[DFT (r2SCAN)] Sr2Mg4Ga3Al (P-4m2): Mg–Ga nearest-neighbor distance = 2.70 Å, Mg–Al nearest-neighbor distance = 2.80 Å, Sr–Ga nearest-neighbor distance = 3.47 Å
[r2SCAN+rVV10] Cs2Cu2SeS (Amm2): Cu–S nearest-neighbor distance = 2.14 Å, Cu–Se nearest-neighbor distance = 2.27 Å, Cs–S nearest-neighbor distance = 3.49 Å, Cs–Se nearest-neighbor distance = 3.58 Å
[r2SCAN+U+rVV10] Fe2PuI8 (C2/m): Fe–I nearest-neighbor distance = 2.54 Å, Pu–I nearest-neighbor distance = 3.00 Å
[r2SCAN+U] InMo4O6 (P4/mbm): Mo–O nearest-neighbor distance = 2.03 Å, In–O nearest-neighbor distance = 2.43 Å